r2SCAN+rVV10 run on otherwise pristine 2×1-reconstructed silicon (001) surface, band of the Si-H stretch of SiH bonded to three Si (one mode per cell) at the reacting site before the step H* + H* → H2(g) (at neighbouring atoms of two dimers in one row (Si-H and Ge-H)), 2.4 nm² cell finished: harmonic normal-mode frequency = 2164 cm-1, anharmonicity-corrected wavenumber (Morse model) = 2084 cm-1, harmonic wavenumber ν̃ of the deuterated analogue (D instead of H) = 1557 cm-1